Computed values

According to r2SCAN+U, KMnSn3O8 (space group #8) has an electron density of states mass of 0.59 m_e, an effective density of conduction states at 300 K of 1.1e+19 per cm³, a distance to the next conduction band of its spin of 1.64 eV, a distance to the conduction bottom of the other spin of 0.37 eV, a hole mass of 1.9 m_e and a hole density of states mass of 4.8 m_e.
At the DFT (r2SCAN) level, V2NiPd6 (space group #69) shows a nearest neighbours (V–Pd) of 2.57 Å and a nearest neighbours (Ni–Pd) of 2.61 Å.